Computed values

| compound | space group | system | functional | remark | result |
|---|---|---|---|---|---|
| HgSnS$_{2}$ | R$\bar{3}$m, #166 | - | r²SCAN+rVV10+SOC | - | near-Fermi-level density of states (DOS, window half-width ≈ 0.2 eV) 0.167 states/eV per atom |
| WPtAu | I4mm, #107 | - | r²SCAN+rVV10 | - | ρλ along the c-axis 13.46 10⁻¹⁶ Ω m² |
| WTiRu$_{6}$ | P$\bar{6}$m2, #187 | - | PET-MAD-S 1.6 (machine-learned potential) | - | formation energy from the elements -0.18 eV per atom |
| MnSb$_{2}$ (manganese diantimonide) | I4/mcm, #140 | - | r²SCAN+rVV10 | - | net magnetic moment μ 1.11 μB/atom |
| Li2In2Se3Te | C2 | - | DFT-LDA | - | formation energy from the elements -0.78 eV per atom |
| NaCdPO$_{4}$ (sodium cadmium orthophosphate) | I$\bar{4}$, #82 | +3% (100) biaxial strain | DFT (PBEsol) | - | lowest zone-center optical phonon frequency (negative if imaginary) 102.8 cm⁻¹; ε$_{∞}$ (isotropic average) 2.591; long-wavelength index of refraction (isotropic average) 1.610 |
| Rh4As4Se3S | Cm | - | r2SCAN meta-GGA | - | density ρ 7.565 g/cc; mean distance to the closest neighbouring atom 2.420 Å; lattice constant a 9.722 Å; unit-cell edge length b 7.455 Å; cell parameter along the c axis 7.644 Å; β (conventional cell) 129.0 degrees |
| Te$_{2}$Se | R3m, #160 | - | rev-vdW-DF2 | without LO-TO splitting | maximum zone-center phonon frequency (no LO-TO splitting) 194 cm⁻¹ |